Computed values

| Crystal | Case | Method | Remark | Result |
|---|---|---|---|---|
| W native oxide, modeled as a-WO3 with 4.1 OH/nm² | reaction O-H* + Ru(EtCp)2 → O-Ru(EtCp)* + EtCpH (Ru(EtCp)2 = bis(ethylcyclopentadienyl)ruthenium) at a full inhibitor layer of trimethoxy(propyl)silane (bound by Si(nPr)(OMe)3 + H* → SiC5H13O2* + CH4O; 2.0 per nm²), less one molecule per cell,, 1.46 nm² cell, gas at 10 Pa | transition-state theory on optB88-vdW//r2SCAN+rVV10 | not checked against measurements; from a constrained structure, not a true saddle; one patch of a glass that a learned potential made; with estimated vibrations | activation energy for reaction out of the adsorbed state from the Arrhenius equation at 250 °C 1.04 eV; log10 of the rate constant from the adsorbed state in s⁻¹ at 250 °C 3.2; log10 of the reactive sticking coefficient at 250 °C -6.1 |
| amorphous InGaZnO4 with 6.9 OH/nm² | reaction O-H* + HfCl4 → O-HfCl3* + HCl at a full inhibitor layer of (dimethylamino)trimethylsilane (bound by SiMe3(NMe2) + H* → SiC3H9* + C2H7N; 3.4 per nm²), 1.16 nm² cell, gas at 10 Pa | transition-state theory on r2SCAN+rVV10 | not checked against measurements; from a constrained structure, not a true saddle; one patch of a glass that a learned potential made; the slab has a lower form; the true top may be higher; with estimated vibrations | activation energy for reaction out of the adsorbed state from the Arrhenius equation at 250 °C 1.49 eV; log10 of the frequency factor for reaction of the adsorbed molecule in s⁻¹ at 250 °C 10.6; log10 of the rate constant from the adsorbed state in s⁻¹ at 250 °C -3.8; log10 of the reactive sticking coefficient at 250 °C -17.7 |
| bare ruthenium(0001) | reaction Ru(dmpd)2 → C14H21Ru* + H* (by C-H scission; Ru(dmpd)2 = bis(2,4-dimethylpentadienyl)ruthenium) at a full inhibitor layer of acetylacetone (enol) (bound by Hacac → C5H7O2* + ½ H2; 2.5 per nm²), 1.57 nm² cell, gas at 10 Pa | transition-state theory on optB88-vdW//r2SCAN+rVV10 | not checked against measurements; an unconfirmed saddle; the inhibitors move aside, over an unknown barrier; with estimated vibrations | activation energy for reaction out of the adsorbed state from the Arrhenius equation at 250 °C 0.91 eV; log10 of the rate constant from the adsorbed state in s⁻¹ at 250 °C 3.6; log10 k_r (reverse reaction, k_r in s⁻¹) at 250 °C 9.0; log10 of the reactive sticking coefficient at 250 °C -6.8 |
| amorphous Si3N4 with 4.3×10¹⁴ cm⁻² NH2 and 4.3×10¹⁴ cm⁻² NH | reaction [C4H7O2]* + Hf(NMe2)4 → NMe2* + [C4H7O2]Hf(NMe2)3 (Hf(NMe2)4 = tetrakis(dimethylamido)hafnium) at a full inhibitor layer of butanoic acid (bound by nPrCOOH + NH2* → C4H7O2* + NH3; 4.3 per nm²), 1.16 nm² cell, gas at 10 Pa | transition-state theory on rev-vdW-DF2//r2SCAN+rVV10 | not checked against measurements; from a constrained structure, not a true saddle; its edge-sharing tetrahedra may be unusually reactive; one patch of a glass that a learned potential made; the slab has a lower form; with estimated vibrations | activation energy for reaction out of the adsorbed state from the Arrhenius equation at 250 °C 4.98 eV; log10 of the rate constant from the adsorbed state in s⁻¹ at 250 °C -39.4; log10 of the reactive sticking coefficient at 250 °C -53.0 |
| methylated amorphous SiO2 (a model of SiOCH), with 2.8 Si-CH3 and 1.4 OH per nm² | reaction O-H* + BuCN → O-(BuCN·H)* (BuCN = pentanenitrile), 1.45 nm² cell, gas at 10 Pa | transition-state theory on r2SCAN+rVV10 | this method missed its lab check on sticking probabilities; one patch of a glass that a learned potential made; the slab may have a lower form | activation energy for reaction out of the adsorbed state from the Arrhenius equation at 250 °C 2.06 eV; log10 of the frequency factor for reaction of the adsorbed molecule in s⁻¹ at 250 °C 12.4; log10 of the rate constant from the adsorbed state in s⁻¹ at 250 °C -7.4; log10 k_r (reverse reaction, k_r in s⁻¹) at 250 °C -4.1; log10 of the gross forward rate per site in s⁻¹ at 250 °C, not corrected for the reverse reaction -12.9 |
| Cu2O(100) with 5.6 bridging OH per nm² (a model of copper's native oxide) | reaction MoO2Br2 → MoO2Br* + Br* (with one of the surface's OH pulled off it and onto the Mo), 1.43 nm² cell, gas at 10 Pa | transition-state theory on HSE06-D3(BJ)//r2SCAN+rVV10 | r2SCAN+rVV10 missed its lab check on sticking probabilities; an electron probably moves on adsorption | activation energy for reaction out of the adsorbed state from the Arrhenius equation at 250 °C 0.46 eV; log10 of the rate constant from the adsorbed state in s⁻¹ at 250 °C 8.4; log10 of the gross forward rate per site in s⁻¹ at 250 °C, not corrected for the reverse reaction 4.1 |
| hydroxylated m-ZrO2(-111) with 4.5 × 10¹⁴ bridging OH/cm² | reaction O-H* + Ru(EtCp)2 → O-Ru(EtCp)* + EtCpH (Ru(EtCp)2 = bis(ethylcyclopentadienyl)ruthenium) at a full inhibitor layer of (dimethylamino)trimethylsilane (bound by SiMe3(NMe2) + H* → SiC3H9* + C2H7N; 3.0 per nm²), less one molecule per cell,, 1.33 nm² cell, gas at 10 Pa | transition-state theory on r2SCAN+rVV10 | not checked against measurements; with estimated vibrations | activation energy for reaction out of the adsorbed state from the Arrhenius equation at 250 °C 3.11 eV; log10 of the frequency factor for reaction of the adsorbed molecule in s⁻¹ at 250 °C 12.5; log10 of the rate constant from the adsorbed state in s⁻¹ at 250 °C -17.5; log10 k_r (reverse reaction, k_r in s⁻¹) at 250 °C 7.5; log10 of the reactive sticking coefficient at 250 °C -26.7 |
| amorphous Al2O3 with 7.2 OH/nm² | reaction O-H* + MoO2Cl2 → O-MoO2Cl* + HCl at a full inhibitor layer of hexafluoroacetylacetone (enol) (bound by Hhfac + OH* → C5HO2F6* + H2O; 2.7 per nm²), less one molecule per cell,, 1.11 nm² cell, gas at 10 Pa | transition-state theory on rev-vdW-DF2//r2SCAN+rVV10 | not checked against measurements; one patch of a glass that a learned potential made; the slab has a lower form; with estimated vibrations | activation energy for reaction out of the adsorbed state from the Arrhenius equation at 400 °C 0.69 eV; log10 of the rate constant from the adsorbed state in s⁻¹ at 400 °C 8.0; log10 k_r (reverse reaction, k_r in s⁻¹) at 400 °C 11.3; log10 of the reactive sticking coefficient at 400 °C -8.2 |
| bare Co(0001) | reaction SiMe3(NMe2) → C5H14NSi* + H* (by C-H scission; SiMe3(NMe2) = (dimethylamino)trimethylsilane), 0.84 nm² cell, gas at 10 Pa | transition-state theory on optB88-vdW//r2SCAN+rVV10 | r2SCAN+rVV10 missed its lab check on sticking probabilities | activation energy for reaction out of the adsorbed state from the Arrhenius equation at 250 °C 0.49 eV; log10 of the rate constant from the adsorbed state in s⁻¹ at 250 °C 9.1; log10 k_r (reverse reaction, k_r in s⁻¹) at 250 °C 8.3; log10 of the reactive sticking coefficient at 250 °C -0.8 |
| adsorbate-free (010) face of NiSi (Miller indices referred to the Pnma cell with b shortest) | reaction Ru(tmm)(CO)3 → Ru(tmm)(CO)2* + CO* (Ru(tmm)(CO)3 = tricarbonyl(trimethylenemethane)ruthenium) at a full inhibitor layer of (dimethylamino)trimethylsilane (bound by SiMe3(NMe2) → SiC5H14N* + ½ H2; 0.9 per nm²), 1.13 nm² cell, gas at 10 Pa | transition-state theory on optB88-vdW//r2SCAN+rVV10 | not checked against measurements; the slab has a lower form; with estimated vibrations | activation energy for reaction out of the adsorbed state from the Arrhenius equation at 250 °C 0.23 eV; log10 of the rate constant from the adsorbed state in s⁻¹ at 250 °C 10.9; log10 k_r (reverse reaction, k_r in s⁻¹) at 250 °C 2.9; log10 of the gross forward rate per site in s⁻¹ at 250 °C, not corrected for the reverse reaction 3.7 |
| bare tungsten(110) | reaction Hf(NEtMe)4 → C12H31HfN4* + H* (by C-H scission; Hf(NEtMe)4 = tetrakis(ethylmethylamido)hafnium) at a full inhibitor layer of ethanol (bound by EtOH → C2H5O* + ½ H2; 6.7 per nm²), less one molecule per cell,, 1.48 nm² cell, gas at 10 Pa | transition-state theory on optB88-vdW//r2SCAN+rVV10 | not checked against measurements; the reference layer relaxed to a lower form; with estimated vibrations | activation energy for reaction out of the adsorbed state from the Arrhenius equation at 250 °C 1.82 eV; log10 of the rate constant from the adsorbed state in s⁻¹ at 250 °C -8.1; log10 k_r (reverse reaction, k_r in s⁻¹) at 250 °C 4.0; log10 of the reactive sticking coefficient at 250 °C -19.4 |
| amorphous HfO2 with 6.7 OH per nm² | reaction [C2H3O2]* + HfCp2Cl2 → Cl* + [C2H3O2]Hf(C5H5)2Cl* (HfCp2Cl2 = dichlorobis(cyclopentadienyl)hafnium) at a full inhibitor layer of acetic acid (bound by AcOH + OH* → C2H3O2* + H2O; 6.7 per nm²), 1.19 nm² cell, gas at 10 Pa | transition-state theory on HSE06-D3(BJ)//r2SCAN+rVV10 | not checked against measurements; a higher saddle may lie on the way; an unconfirmed saddle; one patch of a glass that a learned potential made; with estimated vibrations | activation energy for reaction out of the adsorbed state from the Arrhenius equation at 250 °C 1.34 eV; log10 of the rate constant from the adsorbed state in s⁻¹ at 250 °C -1.2; log10 of the gross forward rate per site in s⁻¹ at 250 °C, not corrected for the reverse reaction -6.4 |
| bare copper(111) | reaction Ru(tmm)(CO)3 → Ru(tmm)(CO)2* + CO* (Ru(tmm)(CO)3 = tricarbonyl(trimethylenemethane)ruthenium) at a full inhibitor layer of butylamine (bound by BuNH2 → C4H10N* + ½ H2; 6.1 per nm²), less one molecule per cell,, 1.48 nm² cell, gas at 10 Pa | transition-state theory on rev-vdW-DF2//r2SCAN+rVV10 | not checked against measurements; an unconfirmed saddle; with estimated vibrations | activation energy for reaction out of the adsorbed state from the Arrhenius equation at 250 °C 3.01 eV; log10 of the rate constant from the adsorbed state in s⁻¹ at 250 °C -15.9; log10 k_r (reverse reaction, k_r in s⁻¹) at 250 °C 12.2; log10 of the gross forward rate per site in s⁻¹ at 250 °C, not corrected for the reverse reaction -26.2 |
| TiN(111), with a full layer of O in the places of the next N, and H on one O in three, carrying the product of O-H* + RuCp2 → O-Ru(C5H5)* + CpH | reaction Ru(C5H5)* + H2 → RuH(C5H5)* + H* (with that H on an atom that held the fragment), 0.93 nm² cell, gas at 10 Pa | transition-state theory on r2SCAN+rVV10 | not checked against measurements | activation energy for reaction out of the adsorbed state from the Arrhenius equation at 250 °C 0.66 eV; log10 of the frequency factor for reaction of the adsorbed molecule in s⁻¹ at 250 °C 11.7; log10 of the rate constant from the adsorbed state in s⁻¹ at 250 °C 5.3; log10 k_r (reverse reaction, k_r in s⁻¹) at 250 °C 13.0; log10 of the gross forward rate per site in s⁻¹ at 250 °C, not corrected for the reverse reaction -2.6 |
| disordered RuO2 layer on Ru(0001), with 3.8 OH per nm² (a model of ruthenium's native oxide) | reaction OH* + Hacac → acac* + H2O (Hacac = acetylacetone (enol)), 1.57 nm² cell, gas at 10 Pa | transition-state theory on optB88-vdW//r2SCAN+rVV10 | r2SCAN+rVV10 missed its lab check on sticking probabilities; an unconfirmed saddle; its electronic state is in doubt; one patch of a glass that a learned potential made; with estimated vibrations | activation energy for reaction out of the adsorbed state from the Arrhenius equation at 250 °C 0.68 eV; log10 of the rate constant from the adsorbed state in s⁻¹ at 250 °C 6.4; log10 k_r (reverse reaction, k_r in s⁻¹) at 250 °C 13.0; log10 of the reactive sticking coefficient at 250 °C -1.9 |
| bare Mo(110) | reaction pyrrole → C4H4N* + H* (by C-H scission), 1.12 nm² cell, gas at 10 Pa | transition-state theory on rev-vdW-DF2//r2SCAN+rVV10 | this method missed its lab check on sticking probabilities | activation energy for reaction out of the adsorbed state from the Arrhenius equation at 250 °C 0.71 eV; log10 of the rate constant from the adsorbed state in s⁻¹ at 250 °C 6.8; log10 k_r (reverse reaction, k_r in s⁻¹) at 250 °C 3.8; log10 of the reactive sticking coefficient at 250 °C 0.0 |
| clean p(2×2)-reconstructed Ge(100) surface with asymmetric dimers | reaction B2H6 → B2H5* + H*, 1.28 nm² cell, gas at 10 Pa | transition-state theory on HSE06-D3(BJ)//r2SCAN+rVV10 | r2SCAN+rVV10 missed its lab check on sticking probabilities; a lower path may exist; other bonds change too | activation energy for reaction out of the adsorbed state from the Arrhenius equation at 250 °C 0.58 eV; log10 of the rate constant from the adsorbed state in s⁻¹ at 250 °C 6.7; log10 k_r (reverse reaction, k_r in s⁻¹) at 250 °C -1.0; log10 of the gross forward rate per site in s⁻¹ at 250 °C, not corrected for the reverse reaction 0.2 |
| Si(110) covered by a monolayer of hydrogen (one atom bound to each uppermost Si) | reaction aniline → NHPh* + H* (by N-H scission, opening one of the surface's Si-Si bonds), 1.25 nm² cell, gas at 10 Pa | transition-state theory on optB88-vdW//r2SCAN+rVV10 | r2SCAN+rVV10 missed its lab check on sticking probabilities | activation energy for reaction out of the adsorbed state from the Arrhenius equation at 250 °C 1.43 eV; log10 of the rate constant from the adsorbed state in s⁻¹ at 250 °C -2.3; log10 k_r (reverse reaction, k_r in s⁻¹) at 250 °C 1.0; log10 of the gross forward rate per site in s⁻¹ at 250 °C, not corrected for the reverse reaction -9.6 |
| 4H-SiC(0001) slab with every top-layer silicon atom terminated by one hydrogen atom | reaction Si-H* + MoOCl4 → Si-(MoOCl4·H)*, 0.98 nm² cell, gas at 10 Pa | transition-state theory on optB88-vdW//r2SCAN+rVV10 | r2SCAN+rVV10 missed its lab check on sticking probabilities; an electron probably moves on adsorption; on the hexagonally stacked one of this polytype's two terraces | activation energy for reaction out of the adsorbed state from the Arrhenius equation at 250 °C 1.56 eV; log10 of the rate constant from the adsorbed state in s⁻¹ at 250 °C -3.4; log10 of the gross forward rate per site in s⁻¹ at 250 °C, not corrected for the reverse reaction -11.6 |